Computed values

According to r2SCAN+SOC, Fr3HBr2 in P-3m1 has an electron effective mass of 0.44 m₀.
At the DFT (PBEsol) level, LiIrSi2O6 in R3 shows an electron effective mass of 0.67 m₀.
According to DFT-LDA, SnGeSe2 in Pm (+1.5% uniaxial strain along [010], other dimensions held) has an electron effective mass of 0.31 m₀.
At the r2SCAN meta-GGA level, Ac2HfN2S2 in I4/mmm (-1.5% axial strain in the [001] direction) shows an electron effective mass of 0.41 m₀.
According to r2SCAN meta-GGA, CuAg3Zn2Si2S8 in P1 (+2% strain along the [010] axis, no transverse cell relaxation) has an electron effective mass of 0.23 m₀.
According to DFT (PBEsol), Mg3Zn3P4 in P-43m has an electron effective mass of 0.57 m₀.
At the DFT-LDA level, CsRbPtCl4Br2 in I-4m2 shows an electron effective mass of 0.60 m₀.
According to rev-vdW-DF2, CdN3 in P21/c has an electron effective mass of 0.57 m₀.
At the rev-vdW-DF2 level, Cu2NbVO6 in R3 (-3% uniaxial strain along [0001]) (remark: doubtful) shows an electron effective mass of 2.66 m₀.
At the DFT (PBEsol) level, GeSn3S7Se in R3m shows an electron effective mass of 0.44 m₀.
According to DFT-LDA, LiCuPb2Cl6 in R3 (remark: doubtful: it relaxed to a cell whose proportions differ from the given one's by over 8%) has an electron effective mass of 0.58 m₀.
At the TASK level, ZnTiH6 in Fm-3m (remark: doubtful) shows an electron effective mass of 2.83 m₀.